Calculated properties

DFT-r2SCAN run on alpha-quartz O2Si, N-on-O substitution finished: distance from the N atom to its nearest neighbour, Si (charge +1) = 1.78 Å, displacement of the N atom from the lattice site (charge +1) = 0.16 Å